Crystal & Case & Method & Remark & Optical effective mass along a of the undoped host in the rigid-band approximation at the same electron concentration [m0] & Optical (conductivity) effective mass of electrons in the b direction (undoped host, RBA, same carrier density) [m0] & Drude effective mass in the c direction of the dopant-free host with the same number of electrons in rigid bands [m0] \\
\hline
MgZnO₂, Pmc2₁ phase, with 3.12% of O replaced by H (1.3 × 10^21 cm^-3) & ordered alloy, periodic array of neutral dopants, site beside 2 Mg and 2 Zn, at the undoped r2SCAN lattice, site symmetry m, no spin-orbit coupling & DFT-r2SCAN & the same calculation in HSE06 missed its lab check; another form is close in energy, and other methods may prefer it & 0.496 & 0.516 & 0.505 \\
Al-doped MgZnO₂ (Pmc2₁) with 3.12% of the Zn sites replaced by Al (6.6×10²⁰ cm⁻³) & atomically ordered alloy, neutral dopants on a regular lattice, r2SCAN cell of the dopant-free crystal, SOC off & LAK on r2SCAN geometries & the same calculation in HSE06 missed its lab check & 0.432 & 0.449 & 0.442 \\